Simulation summary

r2SCAN ΔSCF gives an In atom (with a share of the trapped electrons; neighbours O at 2.12, 2.14 and 2.34 Å; nearest metal Zn at 2.82 Å; 1.46 Å from the defect) at an O vacancy (charge 0; the missing O was bonded to 2 In and 2 Zn; nearest metals In at 1.5 Å, Zn at 2.3 Å, In at 2.3 Å, Zn at 3.3 Å and Ga at 3.4 Å) in InGaZnO4 (amorphous, low density, 5.24 g/cm³) (remark: not checked against measurements; a learned potential made the glass) a XPS chemical shift ΔEb of the In 3d level relative to its mean in the defect-free film of 0.04 eV.